| Crystal | System | Functional | Remark | Average ΔE of reaction over the coverage range from zero to the present coverage [eV] | Mean reaction energy between 2.8 nm⁻² and this coverage [eV] |
|---|---|---|---|---|---|
| bare TiN(100) following hydrogen adsorption, 5.6 × 10¹⁴ cm⁻² H added | reaction 1/2 H2(g) → H(surface), periodic surface cell, 0.71 nm² in area | r2SCAN+rVV10 | not checked against measurements; a rebuilt layer, which a real surface needn't reach | 0.12 | 0.08 |